Ta4N5 (No. 87), Bi at the N position, most stable of the symmetry-inequivalent sites, chemical-potential limits from the pure elements or the onset of spontaneous vacancies, other compounds neglected; RPBE on r2SCAN geometries (remark: not checked against measurements); solution energy (Ta-rich, Bi from bulk Bi): 6.68 eV; solution energy (N-rich, Bi from bulk Bi): 8.10 eV
subsurface N interstitial in Ti(0001), 1.9 N nm⁻², minimum-energy site for 2.15 Å ≤ depth ≤ 4.3 Å; rev-vdW-DF2 (remark: magnetic, but relaxed without spin); vibrational frequency of N in the fixed host (lowest of three modes): 529 cm⁻¹; vibrational frequency of N in the fixed host (middle of three modes): 532 cm⁻¹; vibrational frequency of N in the fixed host (highest of three modes): 555 cm⁻¹
monoclinic hafnium oxide, La at the Hf position next to C at the O position, charge 0, spin 1/2, on the O site with 4 Hf at a mean 2.20 Å, about C1 symmetry, nucleus: O with 4 Hf at 2.20 to 2.22 Å, 2.7 Å from the atom with the most spin; HSE; principal ¹⁷O hyperfine value (smallest in size): -3.12 MHz; principal ¹⁷O hyperfine value (middle in size): -3.36 MHz; principal ¹⁷O hyperfine value (largest in size): -10.2 MHz; core-polarization part of the isotropic ¹⁷O hyperfine coupling: 1.52 MHz
α-cristobalite SiO2(101) surface with 4.9 single silanol groups/nm², reaction O-SiH2I* + N2O → O-SiHI(OH)* + N2 (oxidant's insertion; following O-H* + SiH2I2 → O-SiH2I* + HI; the grafted Si is bonded to one O of the surface), simulation cell of area 1.63 nm²; r2SCAN+rVV10; Si-O distance at the transition state (a bond that the reaction forms): 1.82 Å; H-O distance at the transition state (a bond that the reaction forms): 1.74 Å; Si-H distance at the transition state (a bond that the reaction breaks): 1.53 Å; O-N distance at the transition state (a bond that the reaction breaks): 1.51 Å; lower bound on the transition state's imaginary frequency: 853 cm-1
Ni(CH2CHCH2)2 on Al/Ni-terminated NiAl(110) with 6.4 preadsorbed CH3 per nm², A = 0.94 nm²; RPBE//rev-vdW-DF2 (remark: the same calculation in rev-vdW-DF2 missed its lab check on clean surfaces); adsorption energy (negative if bound): 0.34 eV
the reaction Ir(C2H4)2(acac)* → Ir(C2H4)2* + acac* on Ir(211) precovered with 7.7 CO per nm², 1.82 nm² cell, acac: acetylacetonate; harmonic transition-state theory on rev-vdW-DF2 (remark: this method missed its lab check on clean surfaces' barriers; the barrier may be too high, as the path starts above the reactants' lowest state; DFT didn't follow the whole path; may be too fast, as any rise to the separated fragments isn't counted); log10 of the forward rate constant in s⁻¹ (200 °C): 8.8; log10 of the forward rate constant in s⁻¹ (300 °C): 9.5; log10 of the forward rate constant in s⁻¹ (400 °C): 10.1; log10 of the reaction probability per collision from the gas (300 °C, if the layer doesn't block it): -3.2
chlorine interstitial defect in a-In-Zn-O, In/Zn = 2/1, avg. over sites; r²SCAN (remark: a learned potential made the glass; not checked against measurements; a lower hop is often missed; one hop doesn't show how mobile it is); lowest single-hop barrier (charge -1, Cl moves to another place): 1.45 eV
α-alumina (No. 167), O-site vacancy next to La at the Al position, defect charge of +2; r²SCAN (remark: such values missed their lab check); initial-state O 1s binding-energy shift from the perfect crystal (one atom 3.1 Å from the defect's centre): 0.39 eV; initial-state O 1s binding-energy shift from the perfect crystal (one atom 3.2 Å from the defect's centre): 1.17 eV; initial-state O 1s binding-energy shift from the perfect crystal (one atom 3.4 Å from the defect's centre): 0.92 eV; initial-state O 1s binding-energy shift from the perfect crystal (one atom 3.6 Å from the defect's centre, the lower in value of 2 sorts there): 1.04 eV; initial-state O 1s binding-energy shift from the perfect crystal (one atom 3.6 Å from the defect's centre, the higher in value of 2 sorts there): 1.12 eV; initial-state O 1s binding-energy shift from the perfect crystal (one atom 3.7 Å from the defect's centre, the lower in value of 2 sorts there): 0.27 eV
the aqueous cleavage of the Zr-N bond of ZrF3-NHZr(OH)3 (a cluster model of the oxidised surface of a nitride of Zr) by water, 3 further explicit waters, in pure water, hydrolysis; B3LYP-D4/C-PCM (remark: this method missed its lab check; the metal has fewer neighbors than in many solids, so may react far more easily than its film; the metal may hold too few waters; ωB97M-V's barriers on metals are below measured ones; forms with a further bridge, which can be much lower, were left out); Gibbs energy rise at 25 °C (between the two points that set ωB97M-V's barrier): 53.3 kJ/mol
the reaction Al(CH3CH(CH2)CH3)3Br* + TaBr4* → Al(CH3CH(CH2)CH3)2Br* + Ta(CH3CH(CH2)CH3)Br4* on Al-terminated Al3Ta(110); r2SCAN+rVV10//rev-vdW-DF2 (remark: this method puts whole depositions too far uphill); reaction energy (each species adsorbed separately): 0.32 eV
wurtzite gallium nitride (No. 186), In at the Ga position next to Be at the Ga position, charge 0, spin 1/2, about C1 symmetry, nucleus: In with 4 N at 2.10 to 2.12 Å, part of the defect, 3.82 Å from the atom with the most spin; HSE (remark: the isotropic part lacks core polarization); principal ¹¹⁵In hyperfine value (smallest in size): -2.66 MHz; principal ¹¹⁵In hyperfine value (middle in size): -3.42 MHz; principal ¹¹⁵In hyperfine value (largest in size): -3.87 MHz
oxygen-vacancy–nitrogen complex near the interface of an amorphous La2O3 film on amorphous SiO2, in the amorphous La2O3, 1.8 Å away from interface 1; HSE (remark: one site in one model; this method missed its lab check); isotropic N-14 hyperfine coupling of the atom with the most spin (charge state 0): 13.8 MHz
an extra Li atom in amorphous TeO2, Fermi level at mid-gap; r2SCAN+rVV10 on r2SCAN geometries (remark: not checked against measurements; a learned potential made the glass); most stable charge state: 1 e
Si(111):H (1 H per top Si), etch step (*Si)GeH2(OH) + HF(g) + H2O(g) → *SiH + GeH2F(OH)(g) + H2O(g) (HF breaking the last Ge-Si back bond, with H2O as the proton's relay), in-plane cell area of 1.15 nm²; r2SCAN+rVV10 (remark: the reference surface relaxed to a lower form; the saddle covers only part of the step); zero-point correction to the activation barrier (from the adsorbed state): -0.03 eV; zero-point correction to the transition-state energy (relative to the separated reactants): 0.16 eV
the reaction PtCl2(CO)2* → PtCl(CO)2* + Cl* on Si-terminated PtSi(011) (axes b < a < c) precovered with 17.7 Pt per nm², 1.58 nm² cell; rev-vdW-DF2 (remark: this method missed its lab check on clean surfaces' barriers; the surface itself rearranges; an adsorbed state may be short-lived); activation barrier from the adsorbed reactant: 0.20 eV
amorphous phase of In-Ga-Zn-O with 1:4:1 cation stoichiometry, In atom (bonded to 6 O; 2.82 Å from the defect) at interstitial H (charge +1; as a hydroxyl; nearest metals Ga at 2.3 Å, In at 2.8 Å, Ga at 3.0 Å, Zn at 3.1 Å and Ga at 3.2 Å); HSE06 on r2SCAN geometries (remark: such values missed their lab check, which had only other elements; a learned potential made the glass; includes a lasting rearrangement of the glass); quadrupole coupling C_Q of ¹¹⁵In: 294 MHz